DFT results

formula; case; method; remark; log10 of the backward rate constant in site⁻¹ s⁻¹ at 300 °C and unit coverages
NH3* + F* → NH2* + HF* on Rh(100); -; harmonic transition-state theory on r2SCAN+rVV10//rev-vdW-DF2; the same calculation in rev-vdW-DF2 missed its lab check on barriers; 9.1
HCOOH(ads) → HCOO(ads) + H(ads) on Ru(10-15) at a CO precoverage of 8.9 nm⁻²; surface cell area 1.35 nm²; harmonic transition-state theory on RPBE//rev-vdW-DF2; the search may have missed a lower arrangement of the layer; 4.3